Calculated properties

Within LDA on r2SCAN+rVV10 geometries, a Pca2_1 ZrO2 (001) slab in vacuum (6 cation layers) (polar axis c, with 2 × (O replaced by NH) on each face per 27 Å² cell, faces named by its polarization as cut) (remark: not checked against measurements; the film left that phase as it relaxed, and what it became depends on the search; sensitive to the arrangement of H) is found to have a vacuum level at the polarization's positive face minus that at its negative face of 0.00 eV.

Within r2SCAN+rVV10, a Pca2_1 Hf0.5Zr0.5O2 (111) slab in vacuum (5 cation layers) (polar axis c, Hf and Zr in alternate planes, at -1.5% biaxial strain, with 1 × (OH⁻ added on the positive face and H⁺ added on the negative face) per 44 Å² cell) (remark: not checked against measurements; sensitive to the arrangement of H) is found to have a vacuum level at the polarization's positive face minus that at its negative face of 0.40 eV and a change in ionisation energy from the bare film (from the bulk band edge, mean of both faces) of -0.64 eV.

a Pca2_1 HfO2 (001) slab in vacuum (6 cation layers) (polar axis c, at -3% biaxial strain, with 1 × (OH⁻ added on the positive face and H⁺ added on the negative face) per 25 Å² cell) was studied in PBEsol on r2SCAN+rVV10 geometries (remark: not checked against measurements; sensitive to the arrangement of H), where its vacuum level at the polarization's positive face minus that at its negative face equals -0.57 eV.

Within r2SCAN+rVV10, free-standing wz-AlN(0001) (bulk space group P6_3mc, thickness of 6 cation layers) (bare) (remark: not checked against measurements; unsure, as the film's gap is nearly or fully closed in r2SCAN+rVV10; it may have no barrier to the lower form; only metastable) is found to have a vacuum level at the polarization's positive face minus that at its negative face of -1.85 eV.

free-standing wz-GaN(0001) (bulk space group P6_3mc, thickness of 4 cation layers) (2×2 cell, with 3 × (F⁻ added on the positive face and H⁺ added on the negative face) per 35 Å² cell) was studied in r2SCAN+rVV10 (remark: not checked against measurements; sensitive to the arrangement of H), where its vacuum level at the polarization's positive face minus that at its negative face equals 3.20 eV.